Compound & Symmetry & System & Method & Remark & Result \\
\hline
sodium lanthanum ruthenium oxide NaLa$_{2}$RuO$_{6}$ & C2/m & - & HSEsol & not the ground state & lowest optical phonon at the zone centre (negative if imaginary) 87.51 cm⁻¹ \\
copper mercury lead sulfide Cu$_{2}$HgPbS$_{4}$ & I$\bar{4}$2m & at 4 GPa & DFT-PBEsol & - & lowest optical phonon at the zone centre (negative if imaginary) 41.11 cm⁻¹ \\
CsRbOsO$_{2}$F$_{4}$ & Cm & +3% biaxial strain in the (001) plane, other dimensions held & DFT-PBEsol & - & lowest optical phonon at the zone centre (negative if imaginary) 37.89 cm⁻¹ \\
Mg$_{2}$NBr & R$\bar{3}$m & - & PET-OMat-S+D3(BJ) (machine-learned potential) & - & lowest optical phonon at the zone centre (negative if imaginary) 84.26 cm⁻¹; mean lattice thermal conductivity at 300 K 8.153 W/(m K); lattice thermal conductivity across the c axis at 300 K 9.723 W/(m K); lattice thermal conductivity along the c axis at 300 K 5.011 W/(m K); mean lattice thermal conductivity at 300 K with a single isotope of each element 8.350 W/(m K) \\